Crystal & Case & Method & Remark & Result \\
\hline
amorphous InGaZnO4 & O atom (neighbours In at 2.06 Å (which has 4 O), In at 2.07 Å (4 O), In at 2.17 Å (6 O); 2.48 Å from the defect) at an O vacancy (charge +2; the missing O was bonded to 3 In; nearest metals In at 2.1 Å, In at 2.2 Å, In at 2.4 Å, Ga at 3.2 Å and In at 3.3 Å), 1 eV broadening, energy scale calibrated to ZnO's measured peak & r2SCAN with half a core hole & not checked against measurements; a learned potential made the glass & O K-edge σ$_{abs}$ at peak 1 of 3 1.06 Mb; maximum cross-section σ$_{max}$ of O K-edge absorption peak 2 of 3 0.83 Mb; σ$_{peak}$ (O K-edge XAS, peak 3 of 3) 0.61 Mb \\
amorphous solid Mo$_{54}$Si$_{36}$N$_{10}$ & prepared by the melt-quenching technique & r2SCAN on PBEsol geometries & a learned potential made the glass & N(E$_{F}$) 0.54 states/(eV atom) \\
F-43m GaP containing 7.7×10²⁰ cm⁻³ of Se_P defects (3.12% of P sites) & periodic charge-neutral doping, pristine r2SCAN lattice constants, SOC not included & TASK on r2SCAN geometries & the same calculation in HSE06 missed its lab check & theoretical energy gap change due to doping, between the band edges of host character -0.019 eV \\
the reaction N2O* → N2* + O* on Ir(111) precovered with 3.1 acac per nm² & 1.61 nm² cell, acac: acetylacetonate & harmonic transition-state theory on optB88-vdW//rev-vdW-DF2 & the same calculation in rev-vdW-DF2 missed its lab check on clean surfaces' barriers; an adsorbed state may be short-lived; the layer has a lower arrangement that the search missed; the search may have missed a lower arrangement of the layer & base-10 logarithm of the forward reaction rate constant in s⁻¹ at 200 °C 13.0; base-10 logarithm of the forward reaction rate constant in s⁻¹ at 300 °C 13.0; base-10 logarithm of the forward reaction rate constant in s⁻¹ at 400 °C 13.1 \\
gaseous Zr(SiH3)(NMe2)3 & name: tris(dimethylamido)(silyl)zirconium & ωB97M-V without VV10//ωB97X-D3(BJ) & not checked against measurements & static electronic polarizability (α$_{xx}$ + α$_{yy}$ + α$_{zz}$)/3 27.8 Å3 \\
amorphous phase of In-Ga-Zn-O with 1:1:2 cation stoichiometry & O atom (bonded to 3 In and 1 Zn; 3.00 Å from the defect) at an O vacancy (charge +2; the missing O was bonded to 4 Zn; nearest metals Zn at 1.9 Å, Zn at 2.2 Å, Zn at 2.4 Å, Zn at 2.7 Å and Zn at 2.9 Å) & r²SCAN & not checked against measurements; a learned potential made the glass; without the cell's charged background, about 0.2 eV higher per unit of positive charge; with the core hole its sign may differ & initial-state O 1s core-level shift (CLS) from the mean O binding energy in the defect-free film 0.44 eV; defect-induced initial-state shift in the O 1s binding energy of the same atom 0.11 eV \\
Ni-doped Σ5 (001) twist grain boundary in bcc Mo & 1 solute atom per 0.99 nm² & RPBE & only its sign in r2SCAN was checked against measurements & Rice-Wang strengthening energy per solute atom (positive = strengthening, negative = embrittling), solute in its most stable site on either fracture surface -0.47 eV \\
Rh(EtCp)(cod) adsorbed on Rh(100) & cod: 1,5-cyclooctadiene & rev-vdW-DF2 & this method missed its lab check on binding energies; an adsorbed state has a lower form, perhaps behind a barrier & free energy of adsorption with harmonic vibrational contributions at 200 °C and 10 Pa -0.66 eV; free energy of adsorption with harmonic vibrational contributions at 300 °C and 10 Pa -0.38 eV; free energy of adsorption with harmonic vibrational contributions at 400 °C and 10 Pa -0.10 eV \\